Computed values

- PbWO₆Se (P1̄): r²SCAN hole mass (at 18° from the normal to the ab plane) 1.4 m_e, hole mass (at 4° from b) 2.5 m_e, hole mass (at 18° from a) 9.6 m_e
- PaTlRb₂F₈ (I4̄m2): r²SCAN hole mass (in the ab plane) 2.8 m_e
- Al₄Mn₃La₁₂Se₂₈ (P1): r²SCAN+rVV10 hole mass (at 12° from [110]) 2.1 m_e, hole mass (at 14° from [1−10]) 3.8 m_e, hole mass (at 15° from the normal to the ab plane) 7.3 m_e
- ZnGd₆Si₂S₁₄ (P3): r²SCAN hole mass (in the ab plane) 3.2 m_e, hole mass (along c) 3.8 m_e
- La3InS6 (Cmc21): r²SCAN+rVV10 hole mass (along c) 1.0 m_e, hole mass (along a) 2.0 m_e, hole mass (along b) 8.0 m_e
- CrSr₂O₄ (P2₁/c): r²SCAN+U hole mass (at 5° from a) 6.8 m_e, hole mass (along b) 8.4 m_e, hole mass (at 5° from the normal to the ab plane) 11 m_e
- InHCl (I4/mmm): r²SCAN+rVV10 hole mass (in the ab plane) 1.3 m_e, hole mass (along c) 4.9 m_e
- TiGeSe₄ (Cmc2₁): r²SCAN+rVV10 hole mass (along c) 0.33 m_e, hole mass (along b) 0.85 m_e, hole mass (along a) 1.1 m_e
- ZrGeTe₃Se (Cmc2₁): r²SCAN+rVV10 hole mass (along c) 0.26 m_e, hole mass (along a) 0.97 m_e, hole mass (along b) 0.99 m_e
- C₁₅H₉F₅N₂O₂ (P1̄): r²SCAN+rVV10 hole mass (at 9° from the normal to the ab plane) 10 m_e
- VLiCs₂S₄ (Fddd): r²SCAN+rVV10 hole mass (along a) 1.5 m_e, hole mass (along b) 2.7 m_e, hole mass (along c) 6.1 m_e
- MgUI6 (P-31m): r²SCAN+rVV10 hole mass (in the ab plane) 7.7 m_e
- Gd3AlO6 (Cmc21): r²SCAN hole mass (along c) 0.94 m_e, hole mass (along b) 6.4 m_e, hole mass (along a) 8.1 m_e
- HfAg₂F₆ (P2₁/c): r²SCAN hole mass (along b) 5.8 m_e, hole mass (at 11° from a) 34 m_e
- BiTlNaRb (R3m): r²SCAN+rVV10 hole mass (in the ab plane) 0.41 m_e, hole mass (along c) 1.4 m_e
- Mg₂CaAs₂ (P3̄m1): r²SCAN hole mass (in the ab plane) 1.0 m_e, hole mass (along c) 0.20 m_e